DFT results

Task: estimate the MACE-MPA-0 (machine-learned potential) result for Al2CuCo3 (space group P4mm) ((001)-plane biaxial strain: -3%).
Answer: mean atomic volume 11.6 Å³ per atom

Task: estimate the HSE06 hybrid DFT result for AgCuZnTiSe4 (space group I-4).
Answer: mean atomic volume 23.8 Å³ per atom